Ag3NiB2O6 (P21/c) by DFT (r2SCAN) -> largest atomic spin magnetic moment 1.740 μB
PbSnSb2 (R3m) by PBEsol+D3(BJ) (remark: doubtful: it includes the strain energy of another functional's geometry) -> formation energy from the elements 0.26 eV per atom